Q: What does rev-vdW-DF2 give for the elementary step N$_2$O* → N$_2$* + O* on CO-covered Mo(110) with 10.7 preadsorbed CO per nm² (1.12 nm² cell) (remark: this method missed its lab check on clean surfaces' barriers; the layer rearranges into a higher form than its reference, and a lower one may exist; any barrier to entering the layer is left out)?
A: The energy of the transition state relative to the gas-phase reactant is -1.15 eV.

Q: What does r2SCAN+rVV10//rev-vdW-DF2 give for acac loss from adsorbed Ru(acac)2(CO)$_2$, giving Ru(acac)(CO)$_2$* and acac*, over Ru(10$\bar{1}$5) at a precoverage of 4.1 CH$_3$ per nm² (1.69 nm² cell, acac: acetylacetonate) (remark: the same calculation in rev-vdW-DF2 missed its lab check on clean surfaces' barriers; any barrier to entering the layer is left out; DFT didn't follow the whole path)?
A: The energy of the transition state relative to the gas-phase reactant is -2.69 eV.

Task: estimate the optB88-vdW//rev-vdW-DF2 result for the elementary step HCOOH* → COOH* + H* on Rh(111) precovered with 1.3 cyclopentadienyl groups per nm² (1.57 nm² cell) (remark: the same calculation in rev-vdW-DF2 missed its lab check on clean surfaces' barriers; any barrier to entering the layer is left out).
Answer: energy of the transition state relative to the gas-phase reactant -0.37 eV

Q: What does rev-vdW-DF2 give for the reaction H2O2* → 2 OH* on Ir(111) precovered with 1.9 hfac per nm² (1.61 nm² cell, hfac: hexafluoroacetylacetonate) (remark: this method missed its lab check on clean surfaces' barriers; the saddle has no imaginary mode on a rigid slab; any barrier to entering the layer is left out; the saddle is mainly another motion than the bond's breaking)?
A: The energy of the transition state relative to the gas-phase reactant is -0.88 eV.